Calculated properties

With HSE06, we obtain for RbReF8 [P4/nmm] a computed electronic band gap of 3.67 eV.

Calculations on BiMgO3 [R3] with HSE06 yield a computed electronic band gap of 1.98 eV.

With HSE06, we obtain for C10H18O4 [P-1] a computed electronic band gap of 4.95 eV.

Calculations on Ca2MnGaSe5 [Cmc21] with HSE06 yield a computed electronic band gap of 0.00 eV.

Calculations on Ba6Cu11F34 [P-1] with HSE06 yield a computed electronic band gap of 4.63 eV.

With HSE06, we obtain for RbCdRhBr6 [P312] a computed electronic band gap of 3.16 eV.

With r2SCAN, we obtain for Ca2InGa [Fm-3m] a computed electronic band gap of 0.00 eV.

With r2SCAN, we obtain for Ti2Nb3Zn2 [C2/m] a computed electronic band gap of 0.00 eV.

With HSE06, we obtain for Co6Ge2Si [Amm2] a computed electronic band gap of 0.00 eV.

With HSE06, we obtain for Na5InS4 [P21/m] a computed electronic band gap of 3.06 eV.

With HSE06, we obtain for PtF4 [P2/c] a computed electronic band gap of 3.58 eV.

With r2SCAN, we obtain for Bi3In4S10 [P-1] a computed electronic band gap of 1.28 eV.

Calculations on Ti6CuSn2 [P-62m] with r2SCAN yield a computed electronic band gap of 0.00 eV.

With HSE06, we obtain for Y3CmV4O16 [C222] a computed electronic band gap of 4.15 eV.

With HSE06, we obtain for Ba2Cd(OH)6 [P21/c] a computed electronic band gap of 4.90 eV.

With HSE06, we obtain for PON9 [P21/c] a computed electronic band gap of 5.42 eV.

Calculations on CaAgZn10 [Pmmm] with r2SCAN yield a computed electronic band gap of 0.00 eV.

Calculations on Tl3LaNd2Te6 [C2/m] with HSE06 (remark: 4f levels left out) yield a computed electronic band gap of 1.07 eV.

With HSE06, we obtain for C15 CaIr2 a computed electronic band gap of 0.00 eV. Experiment gives it a band gap of 0 eV (C15, a metal, no gap).

Calculations on LaNi8Si3 [C2/c] with r2SCAN yield a computed electronic band gap of 0.00 eV.

With HSE06, we obtain for cesium silicofluoride [Fm-3m] a computed electronic band gap of 9.33 eV.

Calculations on Hg2PuF4 [C2/m] with r2SCAN yield a computed electronic band gap of 0.00 eV.

Calculations on γ′-V2O5 [Pnma] with HSE06 yield a computed electronic band gap of 3.05 eV. In the lab, V2O5 (Pmmn) shows a band gap of 2.4 eV.

With r2SCAN, we obtain for Hf2TaAlB8 [P6/mmm] a computed electronic band gap of 0.00 eV.